DFT results

PBE0-D3(BJ)/SMD//B3LYP-D4 predicts that B–N bond cleavage in B(NH2)2–NHB(NH2)2 (cluster model of BN) by aqueous acid hydrolysis with H3O⁺ (3 further explicit waters, etchant at 1 mol/L, associative path) (remark: this method missed its lab check; the change with temperature is unreliable; probably overstates the barrier, as another protonated group would leave first) has a log10 of the pseudo-first-order Eyring rate constant per bond in s⁻¹ at 80 °C and 1 mol/L etchant of 5.2 and a log10 of the pseudo-first-order Eyring rate constant per bond in s⁻¹ at 160 °C and 1 mol/L etchant of 6.7.
r²SCAN gives Si-substituted GaAlAs2 (P-4m2, 1.56% of As atoms replaced, dopant density 3.4×10²⁰ cm⁻³) (ordered alloy, periodic array of neutral dopants, at the undoped r2SCAN lattice, no spin-orbit coupling) (remark: not checked against measurements) a valence-band shift ΔEv relative to the undoped crystal, aligned at the host cores of 0.084 eV, a spectral weight retained by the valence band edge of 89 %, a Si share of the VB edge of 4.8 %, a CBM shift upon doping, with host-core alignment of 0.028 eV, a fraction of spectral weight preserved at the conduction band edge of 99 % and a fraction of the conduction band edge state on silicon of 0.2 %.
r²SCAN predicts that the gallium-hafnium pair (Ga_{Zr}–Hf_{Zr}) in baddeleyite (ZrO2) (charge -1, atom: Hf with 7 O at 2.04 to 2.25 Å, part of the defect) has a ground-state Bader charge of Hf of 2.65 e.
TASK on r²SCAN geometries predicts that Sn-doped BP (F-43m, 6.7×10²⁰ cm⁻³, 1.56% of B sites substituted) (periodic array of neutral dopants, at the undoped r2SCAN lattice, no spin-orbit coupling) (remark: not checked against measurements) has a relative band velocity at EF (doped/undoped, with the dopant-array band-folding correction) of 1, a band-unfolding weight on the Fermi surface of 84 %, a relative Sn weight in the band's Fermi-surface states of 4.2 % and a projected weight of the undoped band on the atom to be replaced, at the Fermi surface of 0.6 %.
r²SCAN predicts that non-polar orthorhombic (Pbcn) Hf0.5Zr0.5O2 with Se on 3.12% of the anion sites (stress-free, one quasi-random Hf16Zr16O62Se2 cell) (remark: not checked against measurements) has a shortest axis of the pseudocubic unit cell of 5.003 angstrom, an intermediate axis length of the pseudocubic unit cell of 5.255 angstrom and a max(apc, bpc, cpc) of 5.754 angstrom.
rev-vdW-DF2 gives the band of the C-H stretch of CH bonded to two C and Ru (8 modes per cell) at the reacting site after the step RuCp2 → C10H9Ru* + H* (RuCp2 dissociates at a C-H bond of a ring) on O/Ru(0001) at θ = 1/4 ML, hcp hollow sites, (2×2) (1.0 nm² cell) (remark: the product may have lower forms) a mean bond length ⟨r⟩ of the stretching bonds of 1.089 angstrom.
LAK + Landauer transport gives Mg solute at the fcc Cu Σ7 (321)[-111] STGB (substituting for Cu, 4.18 solute atoms per nm²) (remark: the same calculation in r2SCAN missed its lab check on pure metals' clean boundaries; the solute changed the boundary's structure; may not be converged) a solute-induced increase in specific grain boundary resistance of -0.008 fΩ m², a RA product of 0.154 fΩ m², a R̄ of 15.0 % and a Landauer–Büttiker conductance per unit area of 0.9718 ×10¹⁵ S/m².
HSE06-D3(BJ)//r²SCAN+rVV10 gives the reaction O-H* + InMe3 → O-InMe2* + CH4 (first ligand exchange) on amorphous HfO2 with a surface OH density of 6.7 nm⁻² (1.19 nm² cell) (remark: not checked against measurements; one patch of a glass that a learned potential made) an E(pre-reaction complex) − E(surface) − E(gas-phase reactant) of -1.26 eV, a reaction energy with reactants and products at infinite separation of -2.10 eV, an overall reaction energy at the most favourable site found (isolated reactants → isolated products) of -2.14 eV, a reaction energy from isolated reactants to adsorbed products (before desorption) of -2.32 eV and a desorption energy of the gas-phase product of 0.22 eV.
r²SCAN ΔSCF on r²SCAN+rVV10 geometries gives a C atom (bonded to 3 H and C; one of 2 alike) of intact adsorbed acetone on non-crystalline Si2N2O with 1.7 NH2, 3.4 OH and 3.4 NH terminations per nm² (coverage 0.85 per nm²) (remark: its lab check passed, but had no case like this; one small patch, and a learned potential made the glass; the surface is metastable, as it has a lower form) a C 1s binding energy (referenced to the vacuum level of the adsorbate-free surface, calibrated to one measured line) of 289.93 eV.
HSE06 + transition-state theory with r²SCAN prefactors gives H_i in amorphous InGaZnO4 with a low mass density of 4.75 g/cm³ (168-atom sample no. 3) (remark: a learned potential made the glass; the activation energy is too high, to judge by measurements) a log10 of the defect diffusion coefficient in cm²/s for charge state +1 at 100 °C of -22.6, a log10 of the defect diffusion coefficient in cm²/s for charge state +1 at 200 °C of -18.1, a log10 of the defect diffusion coefficient in cm²/s for charge state +1 at 300 °C of -15.3 and a log10 of the defect diffusion coefficient in cm²/s for charge state +1 at 400 °C of -13.2.
r²SCAN+rVV10 predicts that Co_Mo + H adatom pair in a suspended 2H-MoS2 monolayer (remark: not checked against measurements) has a formation energy when neutral (from hcp Co, H2 gas and bcc Mo) of 3.65 eV.
r²SCAN gives diffusion of the pair of substitutional B and a vacancy on Si sites in bulk C54 TiSi2 (remark: this method missed its lab check) a migration energy of 0.97 eV.